When CoAl(110) slab with Al/Co termination and a CH3 adsorbate layer (0.91 nm² cell) is calculated with optB88-vdW//rev-vdW-DF2 (remark: not checked against measurements), the mean adsorption energy (per adsorbate, negative for favorable adsorption) at a surface density of 9.9 nm⁻² is -1.67 eV and the mean adsorption energy (per adsorbate, negative for favorable adsorption) at a surface density of 11.0 nm⁻² is -1.49 eV. We ran r2SCAN+rVV10 on the reaction O-H* + Ru(EtCp)2 → O-Ru(EtCp)* + EtCpH (Ru(EtCp)2 = bis(ethylcyclopentadienyl)ruthenium) at a full inhibitor layer of bis(dimethylamino)dimethylsilane (bound by SiMe2(NMe2)2 + H* → SiC4H12N* + C2H7N; 1.8 per nm²) on amorphous Al2O3 with 7.2 OH per nm² (1.11 nm² cell) (remark: one patch of a glass that a learned potential made; the slab has a lower form) and found that its dTS(H–C), reacting atoms is 1.31 angstrom, its dTS(Ru–O), reacting atoms is 2.11 angstrom, its dTS(O–H), reacting atoms is 1.32 angstrom, its minimum reacting Ru-C separation at the transition state among 5 is 2.21 angstrom and its TS Ru–C distance (reacting, longest of 5) is 3.20 angstrom. We ran HSE06 + Boltzmann transport with a constant mean free path on tetragonal Nb5Cu4Si4 in I4/m (r2SCAN structure) (remark: not checked against measurements) and found that its three-axis average of the transverse orbital MR at a field-mean free path product of 100 T nm is 2.7 %, its three-axis average of the transverse orbital MR at a field-mean free path product of 1000 T nm is 57 %, its orbital Δρ∥/ρ0 averaged over three axes at Bℓ = 100 T·nm is 1.5 % and its orbital Δρ∥/ρ0 averaged over three axes at Bℓ = 1000 T·nm is 28 %. We ran HSE06 on chromium replacing hafnium (Cr_Hf) in ferroelectric orthorhombic hafnium oxide (remark: this method missed its lab check on levels) and found that its emission bandwidth at 300 K for hole capture by a center of charge -2 is 0.74 eV. We ran HSE06 on N on O's site in amorphous In-Ga-Zn oxide (In:Ga:Zn = 5:1:6) (at an O site originally bonded to Ga at 1.83 Å, Zn at 1.90 Å, In at 2.20 Å) (remark: a learned potential made the glass; not checked against measurements, and a related check on crystals missed; one site in one model) and found that its (+/-) CTL above the VBM is 2.03 eV. When CF2 on the fully Si–Cl terminated Si(111) surface (coverage 0.87 per nm², intact) is calculated with r2SCAN+rVV10 (remark: at best metastable, as a reacted form is lower in r2SCAN+rVV10), the shortest non-bonded adsorbate C to surface Cl distance is 3.21 angstrom and the largest change in carbon-fluorine bond length on adsorption is 0.000 angstrom. When tetragonal Mg2Ir5GeB2 in P4/mbm (r2SCAN structure) is calculated with r²SCAN, the G/A (ballistic) across (001) is 0.365 ×10¹⁵ S/m², the G/A (ballistic) across (100) is 0.215 ×10¹⁵ S/m², the G/A (ballistic) across (110) is 0.204 ×10¹⁵ S/m², the G/A (ballistic) across (101) is 0.355 ×10¹⁵ S/m² and the G/A (ballistic) across (111) is 0.347 ×10¹⁵ S/m². When tin replacing silicon (Sn_Si) in β-silicon nitride (neutral, 1e20 defects/cm³, averaged over directions) is calculated with HSE06 (partly with r2SCAN force constants) + T-matrix and Boltzmann transport (remark: the same calculation in r2SCAN missed its lab check; may not be converged in the phonon mesh; this method makes the pure crystal's conductivity far too high), the κ_lat at 300 K with the defects modeled as pure mass disorder is 85.8 W/(m·K) and the lattice thermal conductivity at 300 K with defect scattering from force-constant changes only is 123 W/(m·K). We ran HSE06 (partly with r2SCAN force constants) + T-matrix and Boltzmann transport on nitrogen replacing oxygen (N_O) in B1 magnesium oxide (charge +1, 2 unpaired electrons, no free-carrier scattering, 1e20 defects/cm³) (remark: the same calculation in r2SCAN missed its lab check on dopants that give free carriers; the defect's scattering is probably a little low; leaves out scattering by the defect's spin or reorientation) and found that its LTC at 300 K with a 20 nm boundary MFP is 16.7 W/(m·K), its LTC at 300 K with a 100 nm boundary MFP is 25.6 W/(m·K) and its LTC at 300 K with a 1000 nm boundary MFP is 33.9 W/(m·K). We ran RPBE//rev-vdW-DF2 on the reaction Ti(HN(CH3)2)(N(CH3)2)2Cp(NH)* → Ti(N(CH3)2)2Cp(NH)* + HN(CH3)2* on N/Ti-terminated TiN(100) (remark: this method puts whole depositions too far uphill) and found that its reaction energy at infinite separation of the adsorbed species is -0.48 eV. We ran LDA on rutile TiO2 with 2 Al for Ti and 1 O vacancy in 8 formula units (one quasi-random cell, stress-free, space group Cm, the ideal rutile cell's axes a ≤ b) (remark: the same calculation in PBEsol on the r2SCAN+rVV10 structure missed its lab check) and found that its clamped-ion permittivity ε∞,a is 5.82, its high-frequency relative permittivity ε∞ in the b direction is 5.82 and its optical-frequency dielectric constant for E ∥ c is 6.39. We ran r²SCAN on Ge (Fd-3m) with B on 3.12% of the Ge sites (1.4×10²¹ cm⁻³) (periodic array of neutral dopants, at the undoped r2SCAN lattice, no spin-orbit coupling, conduction band edge taken at L) (remark: not checked against measurements) and found that its dopant-induced VB edge shift (host-core reference) is 0.090 eV, its Bloch spectral weight of the VB edge is 98 %, its B-projected weight of the valence-band edge is 2.7 %, its CBM energy of the doped crystal relative to the pristine CBM, after alignment at the host cores is 0.034 eV, its band-unfolding weight of the CBM state is 97 % and its atom-projected weight of B at the conduction band edge EC is 2.2 %. When a Zn atom (bonded to 4 O; 2.42 Å from the defect) at interstitial H (charge -1; as H on metal; nearest metals Zn at 1.6 Å, In at 1.9 Å, Zn at 2.4 Å, Zn at 2.7 Å and In at 2.8 Å) in amorphous In-Zn oxide (In:Zn = 1:1) is calculated with LAK on r2SCAN geometries (remark: such values missed their lab check; a learned potential made the glass; usually not the lowest form at this charge), the ⁶⁷Zn quadrupole coupling constant (C_Q) is 27.1 MHz. When NaCl-type MgO with 4 Be substituted for Mg per 16 formula units (one quasi-random cell, (111) film at +1% biaxial strain, space group P1) is calculated with r2SCAN+rVV10 (remark: not checked against measurements; for one orientation of the dopants), the strain energy with respect to the stress-free structure is 3.7 meV per formula unit and the mean in-plane stress σ∥ (tension positive) is 3.3 GPa. When bis(cyclopentadienyl)ruthenium adsorbed on a full inhibitor layer of pyridine (bound by pyridine → pyridine*; 2.5 per nm²) on pristine Ru(0001) (1.57 nm² cell, gas at 10 Pa) is calculated with transition-state theory on optB88-vdW//r2SCAN+rVV10 (remark: not checked against measurements; with estimated vibrations), the log10 θ_mol,eq (fractional, non-reactive) at 250 °C is -4.9. We ran HSE06 on a vacancy–lithium defect pair (V_O–Li_Zn) in monoclinic InGaZnO4 (IGZO) in P2/m (Ga and Zn ordered in rows, charge 0, spin 1/2, on the O site with 3 In and 1 Zn at a mean 2.12 Å, about Cs symmetry, nucleus: In with 5 O at 2.13 to 2.21 Å, 3.38 Å from the atom with the most spin, mean of 2 alike) (remark: this charge is never the stable one) and found that its quadrupolar coupling constant CQ of ¹¹⁵In is 220 MHz, its EFG asymmetry parameter η is 0.71, its net unpaired spin inside the atomic Voronoi polyhedron is 0.143 electrons, its s-projected spin magnetization within the atom's PAW sphere is 0.035 electrons, its l = 1 component of the spin population in the atom's PAW sphere is 0.019 electrons and its integrated d spin density inside the atomic PAW sphere is 0.007 electrons. We ran PBE0-D3(BJ) on the gas-phase reaction Zn(iPrCp)2 → Zn(iPrCp) + iPrCp (remark: not checked against measurements) and found that its bond dissociation enthalpy at 298 K is 241.7 kJ mol⁻¹ and its ΔS of reaction at T = 298 K and p = 1 bar is 218 J/(mol K). When the reaction CH3CH2CHC* → CH3CHCHC* + H* on Rh(211) is calculated with rev-vdW-DF2 (remark: not checked against measurements), the reaction energy at infinite separation of the adsorbed species is -0.46 eV. We ran r²SCAN on a free-standing (110) slab, 0.78 nm thick, of cubic Mo3Si (trimolybdenum silicide) in Pm-3n (9 atomic layers, both faces Si-terminated) and found that its density of states at the Fermi level is 0.559 states/(eV atom). When the gas-phase ion-pair formation e⁻ + HfCl3(OiPr) → HfCl2(OiPr)⁺ + Cl⁻ + e⁻ is calculated with PBE0-D3(BJ)//ωB97X-D3(BJ) (remark: not checked against measurements), the 0 K thermochemical limit for the reaction is 8.68 eV. When the reaction NH3(g) → NH2* + H* (dissociative adsorption; NH2 goes to the Al atom and H to the N atom) at two top atoms that surface each other across a trough (bare Al and bare N) on bare AlN(10-10) surface (1.23 nm² cell) is calculated with r2SCAN+rVV10, the Bader charge of the reacting Al atom at the transition state is 2.50 e and the Bader charge of the reacting H atom at the transition state is 0.50 e. We ran HSE06 on La_W in free-standing monolayer 2H-WS2 (remark: not checked against measurements) and found that its formation energy when neutral (from double-hcp La and bcc W) is 2.74 eV. We ran r²SCAN on Nb in Im-3m (in tension along [110], other stresses relaxed) (remark: the structure may change to another form before the highest stress; past the first instability in r2SCAN) and found that its elastic strain energy per atom under a tensile strain of 45% is 849.6 meV atom⁻¹. We ran ωB97M-V//ωB97X-D3(BJ) on the gas-phase dissociative electron attachment e⁻ + ZnMe(SiCl3) → ZnMe + SiCl3⁻ (remark: not checked against measurements) and found that its 0 K thermochemical limit for the reaction is 0.13 eV. We ran scalar-relativistic r2SCAN on a pair of neutral P and V atoms in vacuum (lowest electronic state found, spin-unrestricted) (remark: spin-contaminated, so the true ground state's may differ) and found that its net number of unpaired spins at a separation of 0.6 Å is 0.00 and its net number of unpaired spins at a separation of 2 Å is 2. We ran transition-state theory on ωB97M-V//r2SCAN+rVV10 on the reaction O-Si(nPr)Cl2* + H2O → O-Si(nPr)Cl(OH)* + HCl (co-reactant's ligand exchange; following O-H* + Si(nPr)Cl3 → O-Si(nPr)Cl2* + HCl; the grafted Si is bonded to one O of the surface) on α-cristobalite SiO2(101) with 4.9 Q3 silanols (single Si-OH) per nm² (1.63 nm² cell) (remark: r2SCAN+rVV10 missed its lab check on barriers) and found that its log10(rate/s⁻¹) per free site from the gas at 1 Torr, 100 °C is -0.8, its log10(rate/s⁻¹) per free site from the gas at 1 Torr, 200 °C is -0.3, its log10(rate/s⁻¹) per free site from the gas at 1 Torr, 300 °C is 0.0, its log10(rate/s⁻¹) per free site from the gas at 1 Torr, 400 °C is 0.3, its log10 of the rate constant in s⁻¹ from the adsorbed state at 100 °C is 3.3 and its log10 of the rate constant in s⁻¹ from the adsorbed state at 200 °C is 5.1. We ran r2SCAN+rVV10 on rev-vdW-DF2 geometries on an ordered monolayer of the thiol C2H6S (R-SH → RS* + ½ H2, R = ethyl) on clean copper (100) surface (4.51 molecules per nm², 2 per cell) (remark: not checked against measurements; without the metal adatoms that real thiolates bind) and found that its monolayer formation energy per molecule from the uncoated substrate and the vapor (negative values favorable) is -1.79 eV. When the gas-phase dissociative electron attachment e⁻ + AlEt → Al + C2H5⁻ is calculated with r2SCAN-D4//ωB97X-D3(BJ) (remark: not checked against measurements), the 0 K thermochemical limit for the reaction is 2.92 eV. When wurtzite Al0.83Sc0.17N with 16.7% La on the cation sublattice (stress-free, one quasi-random Al32Sc8La8N48 cell) is calculated with LDA, the longitudinal bulk acoustic wave velocity along the c axis, open circuit is 7.64 km/s. When the 36 In atoms in amorphous ternary oxide containing indium and gallium in a mole ratio of 1 to 1 (defect-free, quenched sample 2) is calculated with r2SCAN with semicore states (remark: such values missed their lab check, which had only other elements; a learned potential made the glass), the mean absolute ¹¹⁵In quadrupolar coupling constant C_Q over all sites is 235 MHz, the average absolute ¹¹⁵In NQCC (C_Q) across the 13 sites bonded to 5 O atoms is 238 MHz and the average absolute ¹¹⁵In NQCC (C_Q) across the 23 sites bonded to 6 O atoms is 234 MHz. We ran HSE06 on tetragonal SrCu2Ge2 in I4/mmm (r2SCAN structure) and found that its G/A (ballistic) across (001) is 0.665 ×10¹⁵ S/m², its G/A (ballistic) across (100) is 0.536 ×10¹⁵ S/m², its G/A (ballistic) across (110) is 0.529 ×10¹⁵ S/m², its G/A (ballistic) across (101) is 0.560 ×10¹⁵ S/m² and its G/A (ballistic) across (111) is 0.541 ×10¹⁵ S/m². When the gas-phase oxidative addition Ir(acac)(cod) + H2O → IrH(acac)(cod)(OH) (acac: acetylacetonate, cod: 1,5-cyclooctadiene) is calculated with ωB97X-D3(BJ), the molar reaction entropy ΔrS at T = 298 K and p = 1 bar is -152.5 J/(mol K) and the reaction zero-point energy change ΔE_ZPE is 9.2 kJ mol⁻¹.